{"formula": "Co₂ZnSi", "sg": "P4/mmm, #123", "xc": "r²SCAN", "largest local moment [μB]": 0.60, "magnetisation μ0M [T]": 0.00, "absolute value of the spin polarization at EF [%]": 0.00, "energy by which FM order is favored over the best competing order [meV per magnetic atom]": -17}
{"formula": "Cu₇Mn₁₁O₂₄", "sg": "P1, #1", "xc": "r2SCAN+U+rVV10", "largest local moment [μB]": 3.40, "magnetisation μ0M [T]": 0.97, "absolute value of the spin polarization at EF [%]": 100, "energy by which FM order is favored over the best competing order [meV per magnetic atom]": -8}